First-principles data

vacant O site near the boundary between non-crystalline ZrO₂ and non-crystalline Al₂O₃, 1.9 Å from interface 1 on the amorphous Al₂O₃ side; HISS (remark: one site in one model; a metastable level in HSE06; includes a wider rearrangement of the stack; the same calculation in HSE06 missed its lab check); E_t − E_v (+1/0), a-ZrO₂ 3.60 eV